crystal, symmetry, system, method, remark, D(E) averaged from about 0.2 eV below to about 0.2 eV above E_F [states/eV per atom]
orthorhombic Cs2ZrPAs, "Immm, No. 71", "(0 1 0) slab, 10.7 Å film", PBE, -, 0.897
trigonal AgIn, "P3m1, No. 156", "(11-20) slab, 9.4 Å film", LDA, doubtful, 0.319
Pt2Si3, P63/mmc, "(0001) surface, 18.2 Å film", PBE, -, 0.327
monoclinic ordered Hf0.5Ti0.5Ge0.5Si1.5, "C2, No. 5", -, PBEsol, -, 0.345